Calculated properties

With HSE, we obtain for Cu2MgGeTeSe3 in Cm a calculated min. direct gap of 1.05 eV.
With r²SCAN, we obtain for thortveitite (scandium disilicate) a calculated min. direct gap of 5.13 eV.
With HSE, we obtain for LaNdSe3 in Pnma (remark: 4f levels left out) a calculated min. direct gap of 1.20 eV.
With HSEsol, we obtain for Ga2GeTe in I-42d a calculated min. direct gap of 1.10 eV, a volumetric mass density of 5.44 g/cm3 and a decomposition energy (negative if stable) of -15 meV per atom.
Calculations on Cu2AlBSe4 in I-4 with HSE yield a calculated min. direct gap of 2.65 eV, a volumetric mass density of 5.14 g/cm3 and a decomposition energy (negative if stable) of 14 meV per atom.
With HSE, we obtain for AgCuHgGeS4 in I-4 a calculated min. direct gap of 1.36 eV.
With r²SCAN, we obtain for In6TeO12 in R-3 a calculated min. direct gap of 1.92 eV.
With r2SCAN+rVV10, we obtain for Cs3SbS3 in P213 a calculated min. direct gap of 3.02 eV.
Calculations on AgZn2GaO4 in I-42m with HSE yield a calculated min. direct gap of 1.91 eV.
With HSE, we obtain for ZnGaPS in R3m a calculated min. direct gap of 2.85 eV and a calculated E_gap with SO coupling of 2.75 eV.
With HSE, we obtain for Ca4Bi2O in I4/mmm a calculated min. direct gap of 1.76 eV, a calculated E_gap with SO coupling of 0.89 eV, a volumetric mass density of 5.31 g/cm3 and a decomposition energy (negative if stable) of -53 meV per atom.
With HSEsol, we obtain for InGeO3 in P-31m a calculated min. direct gap of 3.48 eV, a volumetric mass density of 5.46 g/cm3 and a decomposition energy (negative if stable) of -8 meV per atom.
Calculations on Ba3Sn2 in P4_32_12 with HSE yield a calculated min. direct gap of 0.94 eV.
Calculations on GeSi7 in P-43m with r²SCAN yield a calculated min. direct gap of 0.59 eV.
With HSE, we obtain for Ba2Cu2CoO2S2 in I4/mmm a calculated min. direct gap of 2.36 eV.
With r2SCANh, we obtain for lead borophosphate (PbBPO5) in P3_121 a calculated min. direct gap of 6.04 eV, a calculated E_gap with SO coupling of 5.30 eV, a volumetric mass density of 5.76 g/cm3 and a decomposition energy (negative if stable) of -6 meV per atom.